First-principles data

LAK on r2SCAN geometries predicts that an O atom (bonded to 1 In and 3 Zn; 3.50 Å from the defect) at interstitial H (charge +1; as a hydroxyl; nearest metals Zn at 2.4 Å, In at 2.8 Å, Zn at 2.8 Å, Zn at 2.8 Å and In at 2.9 Å) in amorphous In-Zn oxide (In:Zn = 1:5) (remark: such values missed their lab check; a learned potential made the glass; includes a lasting rearrangement of the glass) has a C_Q (e²qQ/h) of ¹⁷O of 4.71 MHz.
TASK predicts that an O vacancy with added S near the interface of amorphous SiO2 on amorphous InGaZnO4 (model 2) (6.6 Å into the amorphous InGaZnO4 from interface 1) (remark: one site in one model; shallow levels aren't counted) has a stable charge state q at E_F = E_V (amorphous InGaZnO₄) of 2 e and a q at E_F = E_CBM of amorphous InGaZnO₄ of 0.00 e.
r2SCAN gives an O atom (bonded to 1 In and 2 Ga at 1.85 to 2.14 Å) in low-density amorphous structure of InGaZnO₄ at 5.24 grams per cubic centimetre (quenched, defect-free, sample ID 7) (remark: such values missed their lab check; a learned potential made the glass) a C_Q (e²qQ/h) of ¹⁷O of 5.71 MHz and an asymmetry parameter of the nuclear quadrupole interaction of 0.36.
HSE06 on r2SCAN geometries predicts that an In atom (bonded to 4 O; to 5 O without the defect; 2.67 Å from the defect) at an O vacancy holding one H (charge -1; as H on metal; the missing O was bonded to 4 In; nearest metals In at 1.9 Å, In at 2.4 Å, In at 2.7 Å, In at 2.9 Å and In at 3.5 Å) in a-In–Ga–Zn–O with cation ratio In:Ga:Zn = 2:1:1 (remark: such values missed their lab check, which had only other elements; a learned potential made the glass; it may ionize in a larger cell; metals trap two of the electrons, and in HSE06 such forms are almost never as stable as charge +1) has an indium-115 quadrupolar coupling C_Q of -274 MHz.
transition-state theory on r2SCAN+rVV10 predicts that one He atom in a-SiN:H ([H] = 20 at.%, cell composition Si₄₄N₆₂H₂₆) (at the bottleneck of one cell, in a ring of 6 Si and 6 N atoms, centered 1.65 Å from the nearest atom of the unperturbed glass, shortest contact He–H 1.76 Å) (remark: not checked against measurements; the glass is a bond-switching model; uncertain by an order of magnitude or more; a real film may be far more permeable) has a decadic logarithm of the gas permeability coefficient in mol·m⁻¹·s⁻¹·Pa⁻¹ for that cell at infinite dilution and 25 °C of -31.3, a decadic logarithm of the gas permeability coefficient in mol·m⁻¹·s⁻¹·Pa⁻¹ for that cell at infinite dilution and 200 °C of -24.6 and a decadic logarithm of the gas permeability coefficient in mol·m⁻¹·s⁻¹·Pa⁻¹ for that cell at infinite dilution and 400 °C of -21.2.
ωB97M-V//ωB97X-D3(BJ) gives the gas-phase dissociative electron attachment e⁻ + InH2Ph → InHPh⁻ + H (remark: not checked against measurements) a 0 K thermochemical threshold energy of 1.49 eV.
r2SCAN on HSE06 geometries predicts that the complex formed by a Si antisite on the C site and a C monovacancy in 4H-SiC (P6₃mc, hexagonal) (4H polytype, charge -1, spin 1/2, on the quasi-cubic site of C and the quasi-cubic site of C, about C1 symmetry, nucleus: Si with 4 C at 1.89 to 1.90 Å, 6.07 Å from the atom with the most spin) (remark: the isotropic part lacks core polarization) has an isotropic ²⁹Si hyperfine parameter A_iso of -24.6 MHz and a ²⁹Si anisotropic HFCC A_aniso (A∥ = A_iso + 2A_aniso) of -3.19 MHz.
one-shot HSE06 on r2SCAN+rVV10 orbitals and geometries gives an M-phase (P21/c) ZrO₂ (1̄11) film with 5 layers of metal ions and vacuum on both sides (pristine surfaces, ε_biaxial = +1.5%) (remark: not checked against measurements; the k-mesh can miss a band edge) a mean ionization potential (IP) of the top and bottom surfaces of 7.52 eV, an E_ea averaged over the two sides of 2.38 eV and a calculated E_gap (counting any surface states) of 5.14 eV.
RPBE gives the fcc Rh(111)/hcp Ru(0001) (4 atomic layers)/fcc Rh(111) stack (listed from the bottom up, strained by up to 0.4%, close-packed rows parallel, the two leads twinned) (remark: the same calculation in r2SCAN missed its lab check; an idealized interface) a work of adhesion between the Ru and the upper Rh of 4.25 J/m².
PBEsol gives antipolar orthorhombic (Pbca) ZrO2 with Si on 12.5% of the cation sites, with the dopants clustered on neighbouring sites (unstrained Zr₂₈Si₄O₆₄ supercell) (remark: not checked against measurements) a smallest of the three pseudocubic lattice parameters of 4.993 Å, an intermediate pseudocubic lattice parameter of 5.038 Å and a length of the longest pseudocubic cell edge of 5.201 Å.
HSE06-D3(BJ)//r2SCAN+rVV10 gives the reaction I* + H* → HI(g) (recombinative desorption) at two neighbouring top atoms (Si-I and Si-H) on otherwise H-covered Si(111) (1.15 nm² cell) (remark: r2SCAN+rVV10 missed its lab check on barriers; no saddle was found) a reaction barrier of 3.43 eV.
r2SCAN+rVV10 gives single Ag atom on suspended graphene with one C vacancy and N substituted at all 3 rim sites (landing site, 71 atoms in the sheet supercell) a WF, atom side of 3.85 eV.
optB88-vdW//r2SCAN+rVV10 predicts that the reaction [C4H4N]* + MoO2Cl2 → Cl* + [C4H4N]MoO2Cl at a full inhibitor layer of pyrrole (bound by pyrrole + OH* → C4H4N* + H2O; 2.7 per nm²), less one molecule per cell, on a-Al₂O₃ (7.2 OH/nm²) (A = 1.11 nm² per cell) (remark: not checked against measurements; from a constrained structure, not a true saddle; one patch of a glass that a learned potential made; the slab has a lower form) has an E_TS relative to the separated reactants of -0.02 eV and a surface reaction barrier starting from the adsorbed state of 1.21 eV.
rev-vdW-DF2 gives C₂H₂(ads) → 2 CH(ads) on Rh(111) with 15.9 preadsorbed Zn atoms per nm² (in-plane cell area 1.01 nm²) (remark: this method missed its lab check on clean surfaces' barriers; the saddle has no imaginary mode on a rigid slab; the clean surface's value is doubtful) a TS energy shift, covered minus clean surface, gas-referenced of 3.85 eV.
ωB97M-V//ωB97X-D3(BJ) gives the gas-phase electron-impact dissociative ionization e + ZrOCl₂ → ZrCl₂⁺ + O + 2e (remark: not checked against measurements) a 0 K thermochemical threshold energy of 14.75 eV.
r2SCAN predicts that one C atom captured by the Rh monovacancy in AlRh (Pm3̄m, cubic) (C adjacent to 4 Al and 1 Rh, E_f(vacancy) included, reference states: C(diamond) for the solute, pure Rh for the removed atom) (remark: not checked against measurements) has an energy of solution ΔE_sol (ZPE not included) of 5.14 eV.
HSE06 on r2SCAN geometries gives an O atom (bonded to 2 In and 1 Zn; to 2 In, 1 Ga and 1 Zn without the defect; 2.67 Å from the defect) at an O vacancy holding one H (charge -1; as H on metal; the missing O was bonded to 1 In, 1 Ga and 2 Zn; nearest metals Zn at 2.0 Å, In at 2.1 Å, Zn at 2.3 Å, Ga at 2.4 Å and Zn at 2.9 Å) in a-In–Ga–Zn–O with cation ratio In:Ga:Zn = 5:1:6 (remark: such values missed their lab check; a learned potential made the glass; it may ionize in a larger cell; metals trap two of the electrons, and in HSE06 such forms are almost never as stable as charge +1) a C_Q (e²qQ/h) of ¹⁷O of 5.60 MHz.
r2SCAN+rVV10 gives lone Y atom on a substrate-free pristine GaS single layer (landing site, 64 atoms in the sheet supercell) a HOMO level, with the atom-side vacuum level as zero of -4.03 eV and an ε_LUMO relative to E_vac on the atom's side of -3.26 eV.
HSE06 gives a Se-on-O substitution in monoclinic HfO₂ (at the O site with 3 Hf neighbors (average distance 2.08 Å), spin moment 0 μB in the +2 charge state and 1 μB in the +1 charge state) (remark: it has rearranged away from the named sites; one charge is never the lowest (negative U); from an extrapolated curve; such barriers missed their lab check, and real ones can be far lower) an E_b,n (classical, CC diagram, q = +2 before capture) of 0.20 eV.
rev-vdW-DF2 predicts that Ti substituting for one Al atom in the top layer of Al/Sc-terminated Al₃Sc(111) (remark: this method missed its lab check on pure metals; not fully relaxed; magnetic, but relaxed without spin) has a substitution energy E_sub (Ti on the Al site, elemental solid reference states) of 1.04 eV and a segregation energy relative to the equivalent site 4.9 Å below the surface (negative if this site is favored) of 0.18 eV.
r2SCAN+SOC + Boltzmann transport with a constant mean free path gives Cd₂AuAg (Fm3̄m, cubic) (r²SCAN geometry) (remark: not checked against measurements; the lattice has imaginary phonons at 295 K in one or more functionals) a transverse orbital magnetoresistance Δρ/ρ at Bλ = 100 T nm (averaged over three axes) of 0.53 %, a transverse orbital magnetoresistance Δρ/ρ at Bλ = 1000 T nm (averaged over three axes) of 21 %, a longitudinal orbital magnetoresistance Δρ/ρ at Bℓ = 100 T nm, averaged over three axes of 0.31 % and a longitudinal orbital magnetoresistance Δρ/ρ at Bℓ = 1000 T nm, averaged over three axes of 12 %.
optB88-vdW on rev-vdW-DF2 geometries gives an ordered monolayer of the alcohol C8H18O (R-OH → RO* + ½ H2, R = octyl) on bare Co(0001) (5.44 molecules per nm², 2 per cell) (remark: not checked against measurements; uncertain by about 0.2 μB) a Δμ_spin of the ferromagnetic slab (coated − uncoated) of -0.1 μB per molecule.
rev-vdW-DF2 gives RuO(OH)_ads → RuO₂_ads + H_ads on aluminum-terminated RuAl(100) a TS O···H distance (bond cleavage) of 1.35 Å, an imaginary frequency of the transition state (magnitude, rigid slab) of 1429 1/cm, a net Bader charge on the adsorbate in the activated complex of -2.51 e and a ΔZPE‡ (forward) of -0.17 eV.
r2SCAN+rVV10//rev-vdW-DF2 gives the reaction MoO(NH2)Cl4* + H* → MoO(NH2)Cl3* + HCl* on Mo/N-terminated β-Mo2N(001) (remark: the same calculation in rev-vdW-DF2 missed its lab check; may include the slab's own magnetism; a much lower path may exist; only an estimate, as no saddle converged) a ΔE‡ from the separately adsorbed reactants of 1.41 eV.
scalar-relativistic r2SCAN predicts that an isolated V⁰–Te⁰ atom pair (vanadium projectile, tellurium target at rest, energies in the laboratory system, classical scattering by the repulsive branch of the lowest state identified) (remark: not checked against measurements) has a nuclear stopping cross section per target atom at a projectile energy of 140 eV of 267 eV Å², a nuclear stopping cross section per target atom at a projectile energy of 420 eV of 491 eV Å², a nuclear stopping cross section per target atom at a projectile energy of 1399 eV of 840 eV Å² and a nuclear stopping cross section per target atom at a projectile energy of 4198 eV of 1300 eV Å².
PBEsol gives the band of the Si-N stretch of NH2 bonded to Si (mixed with the motion of the slab's own bonds; 4 modes per cell) at the reacting site before the step N-H* + MoF6 → N-MoF5* + HF on β-Si3N4(0001) with 6.0 NH2 and 6.0 NH per nm² (1.5 nm² cell) an average interatomic distance in the bonds that stretch of 1.732 Å.
rev-vdW-DF2//r2SCAN+rVV10 gives the reaction Ru(dmbd)(CO)3 → Ru(CO)3* + dmbd* (Ru(dmbd)(CO)3 = tricarbonyl(2,3-dimethylbutadiene)ruthenium) at a full inhibitor layer of acetylacetone (enol) (bound by Hacac → C5H7O2* + ½ H2; 3.4 per nm²) on TiN(100) (clean surface) (A = 1.78 nm² per cell) (remark: not checked against measurements; from a constrained structure, not a true saddle) an E_TS relative to the separated reactants of 6.19 eV and a transition-state energy difference between the inhibited and uninhibited surfaces (inhibited − uninhibited, each at its best site) of 6.68 eV.
optB88-vdW//rev-vdW-DF2 predicts that the reaction cyclo[C(CH2CH3)CH2CH2CH2CHCH]* → cyclo[C(CH2CH3)CH2CH2CHCHCH]* + H* on Ru(10-11) (remark: the same calculation in rev-vdW-DF2 missed its lab check) has an activation barrier relative to the adsorbed reactant of 0.14 eV.
transition-state theory on r2SCAN-D4//PBE0-D3(BJ) with Lindemann falloff predicts that the gas-phase reaction CH3N(CH3)CH2CHNCH3 → HN(CH3)2 + CH2CHNCH2 (remark: the same calculation in ωB97M-V missed its lab check on main-group rates) has a log10 k(T, p) in s⁻¹ for T = 300 °C, p = 100 Pa, bath gas N₂ of -13.3.
PBEsol ΔSCF on HSE06 geometries gives a Si atom (bonded to 1 H at 1.46 Å, 2 O at 1.63 to 1.67 Å and 1 C at 1.91 Å; bonded to the added H; 1.2 Å into the amorphous SiO2 from the interface at the C face (000-1) of 4H-SiC) at interstitial H (charge -1; 1.7 Å into the amorphous SiO2 from the interface at the C face (000-1) of 4H-SiC) in a stack of SiO₂/4H-SiC stack with (0001) and (000-1) interfaces (remark: atoms' shifts narrowly missed their lab check; one small model of the interface; atoms move off their sites; the frozen core made Si's shifts 12% too large in test molecules; includes this model's interface dipole) a Si 2p binding energy shift with respect to the average in the interior of defect-free 4H-SiC of 0.28 eV, a Si 2p core-level shift in the initial-state approximation, relative to the average for atoms inside the 4H-SiC in the absence of the defect of -0.52 eV and a final-state contribution to the Si 2p core-level shift relative to the mean line inside defect-free 4H-SiC of 0.80 eV.
r2SCAN+rVV10 predicts that atomic Cl adsorbed on α-cristobalite SiO2(101) with 4.9 Cl per nm² (coverage 0.61 per nm²) has a net QTAIM charge of the adsorbate of -0.15 e, an adsorption-induced vacuum level shift of 0.13 eV and a modulus of the adsorbate's Hirshfeld-projected spin magnetic moment of 0.78 μB.
r2SCAN-D4//ωB97X-D3(BJ) predicts that Co(CO)₂(NO)(NH₃) → Co(CO)₂(NH₃) + NO (gas phase) (remark: not checked against measurements) has a BDE at 0 K of 2.57 eV.